Simulation summary

Sn0.71Hf0.29O2 glass; r2SCAN+rVV10 (remark: a learned potential made the glass); material density: 7.340 g cm⁻³; tensile modulus: 123 GPa; mean coordination of the cations: 6.09; average bond length: 2.080 Å; energy of formation: -2.30 eV atom⁻¹
amorphous Zr64La36 oxynitride with 23% N; r2SCAN with HSE06's shift (remark: a learned potential made the glass); computed Tauc-plot optical bandgap: 3.51 eV; RI at 633 nm: 2.317
Ge0.39As0.24Se0.37 glass; r2SCAN meta-GGA (remark: a learned potential made the glass); total dielectric constant (electronic + ionic): 19.8
Ga0.63Zn0.32Sn0.05O1.365 glass; r2SCAN meta-GGA (remark: a learned potential made the glass); total dielectric constant (electronic + ionic): 11.9
amorphous In75Si14Sn11 oxide; r2SCAN with HSE06's shift (remark: a learned potential made the glass); RI at 633 nm: 2.037
Si–C–H glass (57 at.% Si, 36 at.% C and 7 at.% H, mass density 2.591 g cm⁻³); r2SCAN with HSE06's shift (remark: a learned potential made the glass; this method failed a lab check: refractive index); RI at 633 nm: 3.026
amorphous Y57Sc43 oxide; r2SCAN+rVV10 (remark: a learned potential made the glass); material density: 4.630 g cm⁻³; tensile modulus: 120 GPa; mean coordination of the cations: 6.04; average bond length: 2.215 Å; energy of formation: -3.81 eV atom⁻¹
Ta0.6Hf0.31Al0.09O2.255 glass; r2SCAN with HSE06's shift (remark: a learned potential made the glass); computed Tauc-plot optical bandgap: 4.80 eV; RI at 633 nm: 2.070
Al0.41Zn0.39B0.2O1.305 glass; r2SCAN+rVV10 (remark: a learned potential made the glass); material density: 3.781 g cm⁻³; tensile modulus: 101 GPa; mean coordination of the cations: 4.09; average bond length: 1.802 Å; energy of formation: -2.51 eV atom⁻¹
In0.3Zn0.29Sn0.27Ge0.14O1.56 glass; r2SCAN meta-GGA (remark: a learned potential made the glass); total dielectric constant (electronic + ionic): 13.5
Al0.54Hf0.41Ta0.05O1.755 glass; r2SCAN+rVV10 (remark: a learned potential made the glass); material density: 6.475 g cm⁻³; tensile modulus: 145 GPa; mean coordination of the cations: 5.34; average bond length: 1.956 Å; energy of formation: -3.42 eV atom⁻¹
In0.51Sn0.28Si0.21O1.745 glass; r2SCAN+rVV10 (remark: a learned potential made the glass); material density: 5.796 g cm⁻³; tensile modulus: 99.9 GPa; mean coordination of the cations: 5.30; average bond length: 2.040 Å; energy of formation: -2.04 eV atom⁻¹
Ge0.15Si0.24Sb0.1S0.51 glass; r2SCAN+rVV10 (remark: a learned potential made the glass); material density: 2.772 g cm⁻³; tensile modulus: 18.5 GPa; mean coordination number (MCN): 2.87; average bond length: 2.298 Å; energy of formation: -0.385 eV atom⁻¹
Sn0.42Ga0.29In0.15Zn0.14O1.64 glass; r2SCAN meta-GGA (remark: a learned potential made the glass); total dielectric constant (electronic + ionic): 14.1
amorphous Al60Si40 oxide; r2SCAN with HSE06's shift (remark: a learned potential made the glass); computed Tauc-plot optical bandgap: 6.11 eV; RI at 633 nm: 1.578
MgSiOxNy glass (Mg:Si = 50:50, O:N = 88:12); r2SCAN meta-GGA (remark: a learned potential made the glass); computed energy gap including band tails: 3.67 eV